First-principles data

Q: What does vdW-DF3-opt2 give for SiSTe (#166)?
A: The calculated band gap E_g is 0.00 eV.

Task: estimate the HSE06 hybrid DFT result for MgAu₂F₈ (#12).
Answer: calculated band gap E_g 3.68 eV

Task: estimate the r2SCAN+D3(BJ) result for Bi₂GeO₅ (#36) (remark: doubtful: it includes the strain energy of another functional's geometry).
Answer: formation enthalpy -1.57 eV atom⁻¹

Q: What does PET-OMat-S (machine-learned potential) give for Nb2PdSi2 (Immm) (remark: without LO-TO splitting)?
A: The highest optical phonon frequency at Γ is 476 cm^-1.

Q: What does DFT-LDA give for TiCuAl₆ (#65)?
A: The D(E) averaged from about 0.2 eV below to about 0.2 eV above E_F is 0.682 states/eV per atom.

Q: What does r2SCAN meta-GGA give for PdTl₂F₆ (#225) (-1.5% uniaxial strain parallel to [110])?
A: The lowest zone-center optical phonon frequency (negative if imaginary) is 43.79 cm^-1, the average high-frequency dielectric constant is 2.993 and the static refractive index n(0) averaged over directions is 1.730.

Task: estimate the PET-OMAD-S (machine-learned potential) result for GaAlAsSb (P3m1).
Answer: single-crystal elastic constant C44 25.36 GPa, ν_H 0.272, estimated Vickers hardness (empirical correlation) 4.509 GPa, polycrystalline longitudinal sound velocity 4.476 km/s, transverse wave speed c_T in a polycrystalline solid 2.506 km/s and elastic Debye temperature θ_D 281.7 K

Q: What does AK13 give for GaAl₂P₃ (#44) ((001) plane strained biaxially by +1%)?
A: The calculated band gap E_g is 2.78 eV.

Task: estimate the r2SCAN meta-GGA result for ordered In₀.₅Ga₀.₅As₀.₅Sb₀.₅ (#160).
Answer: calculated band gap E_g 0.00 eV

Q: What does PET-MAD-S 1.6 (machine-learned potential) give for ordered Mg₀.₇₅Zn₀.₂₅S (#166) (remark: without LO-TO splitting)?
A: The highest optical phonon frequency at Γ is 400 cm^-1.

Task: estimate the optB86b-vdW result for Ti4Pd (I4/mmm).
Answer: D(E) averaged from about 0.2 eV below to about 0.2 eV above E_F 1.398 states/eV per atom

Q: What does HSE06 hybrid DFT give for Ca2AgMg (Amm2)?
A: The calculated band gap E_g is 0.00 eV.

Task: estimate the HSE12 result for Ag₃SbO₄ (#218) (-1% uniaxial strain parallel to [110]).
Answer: cell volume per atom 15.7 Å^3/atom

Q: What does vdW-DF-cx give for Zn₂InAl₂ (#139)?
A: The calculated band gap E_g is 0.00 eV.

Q: What does SCAN+rVV10 give for CuIn₂PSe₂ (#119) (remark: doubtful: the gap is so narrow that the bands may be crossed or inverted)?
A: The calculated band gap E_g is 0.07 eV.

Task: estimate the r2SCAN-L result for YPd₂B₂C (#139).
Answer: D(E) averaged from about 0.2 eV below to about 0.2 eV above E_F 0.466 states/eV per atom

Q: What does rSCAN give for Ga3Al3P4As2 (Pmm2) (remark: doubtful: it includes the strain energy of another functional's geometry)?
A: The formation enthalpy is -0.61 eV atom⁻¹.

Q: What does r2SCAN+D3(BJ) give for AsPO₂F₆ (#2)?
A: The lowest zone-center optical phonon frequency (negative if imaginary) is 41.56 cm^-1.

Task: estimate the r2SCAN meta-GGA result for TiRhNi₂ (#123).
Answer: lattice constant a 3.615 Å, lattice parameter c 3.775 Å, ρ 9.027 g/cm³, mean NN distance 2.556 Å and Ni–neighbour distance averaged over the 12 closest atoms 2.594 Å

Q: What does r2SCAN meta-GGA give for Ca3PCl3 (Cmmm)?
A: The static dielectric constant ε_0 is 9.3.

Task: estimate the HSE06 hybrid DFT result for Ti₃Zn₂Sn (#123) (at the lattice parameters of Ti₃Zn₂Ga) (remark: without LO-TO splitting).
Answer: highest optical phonon frequency at Γ 264 cm^-1

Q: What does GFN1-xTB (tight binding) give for ordered Sn₀.₅Ge₀.₂₅Si₀.₂₅ (#5)?
A: The elastic Debye temperature θ_D is 246.2 K.

Task: estimate the TASK result for Rb₂ZrBr₅I (#107) (remark: doubtful).
Answer: electron effective mass m* 2.11 m_e

Task: estimate the r2SCAN meta-GGA result for PbSi3 (C2/m).
Answer: D(E) averaged from about 0.2 eV below to about 0.2 eV above E_F 0.059 states/eV per atom

Task: estimate the DFT (PBEsol) result for RbKMgH₄ (#107) (under 10 GPa).
Answer: cell volume per atom 12.5 Å^3/atom

Task: estimate the CAM-B3LYP result for AlB3N4 (P-43m) (+3% uniaxial strain along [111]).
Answer: calculated band gap E_g 8.26 eV

Q: What does BLYP give for HfAu₂ (#139)?
A: The D(E) averaged from about 0.2 eV below to about 0.2 eV above E_F is 0.605 states/eV per atom and the mean carrier speed at the Fermi energy is 3.249 10⁵ m/s.

Q: What does BEEF-vdW give for Ti₂Nb (#139)?
A: The ρλ perpendicular to the c-axis is 7.323 10⁻¹⁶ Ω m² and the ρλ figure of merit for c-axis transport is 5.983 10⁻¹⁶ Ω m².

Q: What does HSE06+D3(BJ) give for MoReS₃Te (#156)?
A: The lowest zone-center optical phonon frequency (negative if imaginary) is 34.09 cm^-1.

Q: What does DFT (PBEsol) give for BaGa₂Te₄ (#66)?
A: The compression modulus is 24 GPa.

Task: estimate the r2SCAN meta-GGA result for V₂Ir₃ (#139).
Answer: lowest zone-center optical phonon frequency (negative if imaginary) 69.42 cm^-1

Q: What does HSE06 hybrid DFT give for SrSn₂SbAs (#12)?
A: The cell volume per atom is 30.3 Å^3/atom.